When the (001) surface of tetragonal gold dioxide (I4_1/amd) (11.8 Å thick film) is calculated with PBEsol, the work function is 6.48 eV.
We ran rev-vdW-DF2 on the (110) surface of CuScSe2 (I-42d) (8.0 Å film) and found that its electron affinity is 5.06 eV.